First-principles data

r2SCAN ΔSCF on r2SCAN+rVV10 geometries predicts that a surface O atom (bonded to 3 Zr, and to Hf of the adsorbate; 0.8 Å below the adsorbate-free surface's top heavy atom) beside intact adsorbed Hf(NMe2)4 on monoclinic ZrO2(-111) hydroxylated to 4.5 bridged OH groups/nm² (coverage 0.75 per nm²) (remark: its lab check passed, but had no case like this; a bond of the surface opens) has an O 1s binding energy (referenced to the vacuum level of the adsorbate-free surface, calibrated to one measured line) of 534.63 eV, an O 1s binding energy shift relative to the substrate peak of -0.03 eV, an initial-state contribution to the substrate-referenced oxygen 1s binding-energy shift of 0.03 eV and a final-state relaxation term in BE(O 1s) − BE(substrate O 1s) of -0.06 eV. r2SCAN+rVV10 gives the etch step *Ga + *OH + HI(g) → *Ga-I + H2O(g) (HI turning OH into H2O) on hydroxyl-covered β-phase Ga2O3(010), terminal OH 5.8 nm⁻², bridging OH 5.8 nm⁻² (1.37 nm² cell) a d(Ga–I) of the new bond in the product of 2.74 Å. r2SCAN+rVV10 gives Ge-doped m-Hf0.75Zr0.25O2 (P21/c), 3.12 cat% Ge (stress-free, one quasi-random Hf23Zr8GeO64 cell) a lattice angle β of 99.1 degrees and a volume per cation of 34.39 Å^3. LAK on r2SCAN geometries gives a Ga atom (neighbours O at 1.85, 1.88 and 1.90 Å; H at 2.07 Å; nearest metal Ga at 2.92 Å; 1.83 Å from the defect) with the most spin in its sphere at an O vacancy holding one H (charge 0; as H on metal; the missing O was bonded to 2 Ga and 1 Zn; nearest metals Ga at 1.8 Å, Ga at 1.9 Å, Zn at 2.1 Å, Zn at 3.5 Å and In at 3.7 Å) in a-InGaZnO (In:Ga:Zn = 1:4:1) (remark: a learned potential made the glass; it may ionize in a larger cell; this form is never the stable one in HSE06) a spin-up minus spin-down s-electron count in the atomic PAW sphere of 0.146 electrons, an atomic p spin population (PAW sphere) of 0.103 electrons and a d spin density integrated over the atom's PAW sphere of 0.000 electrons. harmonic transition-state theory on rev-vdW-DF2 predicts that *AlH2I → *AlHI + *H on NiAl(100) (Al-terminated) (remark: this method missed its lab check on barriers) has a log10(k_1/s⁻¹), forward step, T = 200 °C of 9.4, a log10(k_1/s⁻¹), forward step, T = 300 °C of 10.2, a log10(k_1/s⁻¹), forward step, T = 400 °C of 10.7, a base-10 logarithm of the per-site reverse rate constant in s⁻¹ at 300 °C and unit coverages of 8.9 and a base-10 logarithm of the reactive sticking coefficient at 300 °C of 0.0. r2SCAN on HSE06 geometries gives a Co(Ge) center in rutile GeO2 (charge 0, spin 1/2, about D2h symmetry, nucleus: Co with 6 O at 1.87 Å, part of the defect and with the most spin) (remark: transition-metal guests' couplings missed their lab check; the orbital term is left out, and may be large; in a test radical the isotropic part was over 25% off the all-electron value) an isotropic hyperfine coupling constant of ⁵⁹Co of -105 MHz and an axial part (A_∥ − A_iso)/2 of the ⁵⁹Co hyperfine coupling of -111 MHz. r2SCAN predicts that N on O's site next to Si on La's site in hexagonal La2O3 (space group P-3m1) (charge 0, at a 4-fold site of O, C1 but nearly Cs symmetry, local vibrational mode: the 3rd highest of 5) (remark: its lab check passed, but had no case like this) has a wave number within the harmonic approximation of 765 cm-1, a harmonic vibrational frequency with silicon-30 substituted for the defect's silicon-28 atom of 762 cm-1 and a harmonic frequency ω with nitrogen-15 substituted for the defect's nitrogen-14 atom of 762 cm-1. r2SCAN gives the As(N)–P(N) complex in alpha-GaN (charge 0, C1 symmetry) a mean separation of the defect's phosphorus atom from 4 neighbouring gallium atoms of 2.196 Å and a net spin magnetic moment of 0 μ_B. r2SCAN on PBEsol geometries predicts that a random distribution of interstitial fluorine in Al3Sc (space group Pm-3m, no. 221) (5.8 per 100 lattice sites) (remark: the interstitials may not be on their most stable site) has an approximate Sc share of the projected DOS at the Fermi level of 68 %, an approximate Al share of the projected DOS at the Fermi level of 30 % and an approximate F share of the projected DOS at the Fermi level of 1 %. transition-state theory on HSE06-D3(BJ)//r2SCAN+rVV10 gives the reaction O-H* + SiH3(NiPr2) → O-SiH3* + HNiPr2 (first ligand exchange) on hydroxylated m-HfO2 ((-111)) with surface densities of 2.3 terminal OH, 2.3 bridging OH and 2.3 H2O per nm² (1.31 nm² cell) (remark: r2SCAN+rVV10 missed its lab check on barriers; a higher saddle may lie on the way; the products lie above the transition state) a log10 of the rate constant in s⁻¹ from the adsorbed state at 100 °C of 10.5, a log10 of the rate constant in s⁻¹ from the adsorbed state at 200 °C of 10.8, a log10 of the rate constant in s⁻¹ from the adsorbed state at 300 °C of 10.9 and a log10 of the rate constant in s⁻¹ from the adsorbed state at 400 °C of 11.0. LDA gives perovskite CaTiO3 with 1 substitutional Sc_Ti and 1 interstitial H in 8 formula units (lowest arrangement found, stress-free, space group P1, pseudocubic axes a ≤ b ≤ c, single domain at 0 K and fixed strain) (remark: the same calculation in r2SCAN+rVV10 missed its lab check; the cell is polar, so this may be a frozen ferroelectric's response; r2SCAN+rVV10 overestimates undoped CaTiO3's permittivity) a lowest principal static dielectric constant of 70.9, a principal static dielectric constant ε_2 (ε_1 ≤ ε_2 ≤ ε_3) of 103 and a static relative permittivity ε_r (maximum principal value) of 137. r2SCAN gives Ce-substituted rutile GeO2 (P42/mnm) ([Ce] = 2.2×10²¹ cm⁻³, 6.25% of Ge sites) (periodic array of neutral dopants, at the undoped r2SCAN lattice, site symmetry mmm, no spin-orbit coupling) (remark: not checked against measurements; another form is close in energy, and other methods may prefer it) a M_rms·V_cell for dopant scattering of electrons (q = 0.90 Å⁻¹, states 1.89 eV from E_c) of 3 eV Å³. r2SCAN+rVV10 predicts that the reaction In-O-H* + Zr(NMe2)4 → In-O-Zr(NMe2)3* + HNMe2 (next cycle's ligand exchange; following O-H* + InMe3 → O-InMe2* + CH4 and then O-InMe2* + H2O → O-InMe(OH)* + CH4 and then O-InMe(OH)* + H2O → O-In(OH)2* + CH4; the grafted In is bonded to one O and one OH of the surface) on hydroxylated α-cristobalite SiO2(101) (single silanols, 4.9 OH/nm²) (1.63 nm² cell) (remark: the starting surface has a lower form) has a pre-reaction HOMO level of the slab relative to E_vac of -7.62 eV, a vacuum-referenced LUMO level of the slab prior to the reaction of -2.60 eV and an outward dipole change Δμ per cell (TS − initial surface) of 0.84 e Å. r2SCAN+rVV10 gives a wurtzite-phase Ga0.67Sc0.33N (0001) layer between two grounded Zr-terminated ZrB2 (0001) contacts (8 cation planes thick, ordered alloy with zigzag chains of the rarer cation, AlB2-type ZrB2 strained to fit the film, single domain, planes counted from the interface that the polarization points away from) (remark: not checked against measurements; an interface reacted) a layer-resolved out-of-plane cation–anion polar shift (cation layer 1) of 0.75 Å, a layer-resolved out-of-plane cation–anion polar shift (cation layer 2) of 0.63 Å, a layer-resolved out-of-plane cation–anion polar shift (cation layer 3) of 0.62 Å, a layer-resolved out-of-plane cation–anion polar shift (cation layer 4) of 0.62 Å, a layer-resolved out-of-plane cation–anion polar shift (cation layer 5) of 0.63 Å and a layer-resolved out-of-plane cation–anion polar shift (cation layer 6) of 0.63 Å. transition-state theory with Eckart tunneling on ωB97M-V//ωB97X-D3(BJ) gives the gas-phase protolysis W(NH2)Cl4 + NH3 → W(NH2)2Cl3 + HCl (remark: this method missed its lab check on rates; strong spin-orbit coupling is left out) a log10 rate constant (cm3 molecule-1 s-1, 100 °C, high-P limit) of -17.3, a log10 rate constant (cm3 molecule-1 s-1, 200 °C, high-P limit) of -16.5, a log10 rate constant (cm3 molecule-1 s-1, 300 °C, high-P limit) of -15.9 and a log10 rate constant (cm3 molecule-1 s-1, 400 °C, high-P limit) of -15.5. PBEsol gives Mg randomly substituted for W in W (space group Im-3m, no. 229) (12.0 per 100 lattice sites) a minimum interatomic distance r_min for Mg-Mg pairs of 2.70 Å, a minimum Mg–W nearest-neighbor distance of 2.71 Å and a minimum interatomic distance r_min for W-W pairs of 2.57 Å.